Computed values

lanthanum copper oxyselenide (P4/nmm), -1% isotropic strain within the (110) plane by GGA-PBEsol -> out-of-plane strain normal to (110) 0.829 %
stannite copper zinc tin sulphide, +1.5% isotropic strain within the (110) plane by GGA-PBEsol -> out-of-plane strain normal to (110) -1.184 %
RuCuAl₄ intermetallic (P4/mmm), +1.5% isotropic strain within the (110) plane by GGA-PBEsol -> out-of-plane strain normal to (110) -1.491 %
ordered PbS₀.₂Se₀.₈ (I4/mmm), -0.75% isotropic strain within the (110) plane by GGA-PBEsol -> out-of-plane strain normal to (110) 0.126 %
NiLaBN (P4/nmm), +2.4% isotropic strain within the (110) plane by GGA-PBEsol -> out-of-plane strain normal to (110) -1.583 %
barium zirconium lead oxide (Ba₂ZrPbO₆) (P4/mmm), -1% isotropic strain within the (110) plane by GGA-PBE -> out-of-plane strain normal to (110) 0.633 %
ordered ZnS₀.₅Se₀.₅ (P4̄m2), +0.75% isotropic strain within the (110) plane by GGA-PBE -> out-of-plane strain normal to (110) -0.861 %
matlockite-type samarium oxide chloride, +0.8% isotropic strain within the (110) plane by GGA-PBEsol -> out-of-plane strain normal to (110) -0.528 %
Ba2RuNbO6 (P4/mmm), +2.4% biaxial strain in the (110) plane by GGA-PBE -> out-of-plane strain normal to (110) -1.581 %
alpha-moly disilicide, -0.75% isotropic strain within the (110) plane by GGA-PBE -> out-of-plane strain normal to (110) 0.261 %
indium lithium oxide (InLiO) (P4/mmm), +1.5% isotropic strain within the (110) plane by GGA-PBEsol -> out-of-plane strain normal to (110) -1.853 %
AlCu (P4/mmm), -1% biaxial strain in the (110) plane by GGA-PBE -> out-of-plane strain normal to (110) 0.518 %
TaNb₂W₄Al intermetallic (P4/mmm), +2.4% isotropic strain within the (110) plane by r²SCAN -> out-of-plane strain normal to (110) -2.611 %
ε-TiH2 (I4/mmm), -1% biaxial strain in the (110) plane by GGA-PBEsol -> out-of-plane strain normal to (110) 1.431 %
TaRu intermetallic (P4/mmm), +1% isotropic strain within the (110) plane by GGA-PBEsol -> out-of-plane strain normal to (110) -1.197 %
scandium aluminum nitride (Sc₂AlN₃) (I4/mmm), +1.2% isotropic strain within the (110) plane by GGA-PBE -> out-of-plane strain normal to (110) -0.733 %
lead hafnium titanium oxide (Pb₂HfTiO₆) (P4mm), +0.8% isotropic strain within the (110) plane by GGA-PBEsol -> out-of-plane strain normal to (110) -0.537 %
rutile SnO2 (P42/mnm), +0.75% biaxial strain in the (110) plane by r²SCAN -> out-of-plane strain normal to (110) -0.284 %
ordered NiGa₀.₅Al₀.₅ (P4/mmm), +1% isotropic strain within the (110) plane by GGA-PBE -> out-of-plane strain normal to (110) -1.375 %
β-elemental tin, +0.5% isotropic strain within the (110) plane by GGA-PBEsol -> out-of-plane strain normal to (110) -0.385 %
K2NiF4-type calcium orthosilicate (I4/mmm), -1% isotropic strain within the (110) plane by GGA-PBEsol -> out-of-plane strain normal to (110) 0.489 %
barium yttrium arsenide (BaYAs) (I4/mmm), -1% isotropic strain within the (110) plane by GGA-PBE -> out-of-plane strain normal to (110) 0.484 %
Pb2HfNbO6 (P4/mmm), +2.4% biaxial strain in the (110) plane by GGA-PBEsol -> out-of-plane strain normal to (110) -1.436 %
hafnium titanium niobium nitride (HfTiNbN₃) (I4mm), -1.5% isotropic strain within the (110) plane by GGA-PBEsol -> out-of-plane strain normal to (110) 0.575 %